DFT results

According to PBEsol ΔSCF on r2SCAN+rVV10 geometries, a surface Ru atom (bonded to 9 Ru, and to Pt of the adsorbate; level with the adsorbate-free surface's top heavy atom; one of 3 alike) beside intact adsorbed Pt(MeCp)Me3 on adsorbate-free Ru(0001) (surface coverage 0.99 nm⁻²) (remark: its lab check passed, but had no case like this; partly dissociated, with a bond stretched by over 18%; at best metastable, as a reacted form is lower) has a core-level Ru 3d5/2 binding energy (from the Fermi level, calibrated to one measured line) of 279.74 eV and a core-level Ru 3d5/2 binding-energy shift (relative to the substrate's own line) of -0.25 eV.